wurtzite AlN, C_N–H_i pair, q = 0
functional: r2SCAN meta-GGA
Bader charge of Al (one atom 3.3 Å from the defect's centre): 2.40 e
Bader charge of N (one atom 3.4 Å from the defect's centre): -2.40 e
Bader charge of N (one atom 3.6 Å from the defect's centre): -2.40 e
Bader charge of Al (mean over 2 atoms 4.8 Å from the defect's centre): 2.40 e

amorphous Al2O3 with 7.2 OH per nm², surface Al atom (bonded to 5 O, and to O of the adsorbate; 2.0 Å below the adsorbate-free surface's top heavy atom) beside intact adsorbed butanal, coverage 0.90 per nm²
functional: r2SCAN on r2SCAN+rVV10 geometries
remark: one small patch, and a learned potential made the glass; the surface is metastable, as it has a lower form
Bader charge of Al (ground state): 2.52 e
Bader charge of Al (with the core hole, counting its charge): 2.98 e